Simulation summary

ReCl3 (R-3m, #166) by r2SCAN+rVV10 → shear modulus 8.5 GPa, Young's modulus 21.6 GPa, Poisson ratio 0.27, density 4.77 g/cm³, hydrostatic bulk modulus 12.2 GPa, universal anisotropy index 2.6 [lab value: density = 4.81 g/cm³ (hexagonal)]
CsAsF4 (P21, #4) by GW (G0W0@r2SCAN) → calculated band gap 8.67 eV
C4H9NO3 (P212121) by r2SCAN+rVV10 → field gradient Vzz (N) 2.45 ×10²¹ V/m², field gradient's asymmetry (N) 0.32, quadrupole coupling size (N) 1.21 MHz, highest NQR line (N) 1.01 MHz
PaAc2Rb2S6 (C2/m, #12) by r2SCAN+rVV10 → site moments (Pa) 0.91 μB